Calculated properties

| compound | space group | method | result |
|---|---|---|---|
| LiMoN$_{2}$ | R$\bar{3}$m, no. 166 | r2SCAN | net magnetic moment μ 0.00 Bohr magnetons per atom |
| BaIn$_{4}$I$_{6}$ | C2/m, no. 12 | r²SCAN+rVV10 | ρ$_{calc}$ 4.62 g/cm³; E$_{coh}$ per atom 2.82 eV per atom |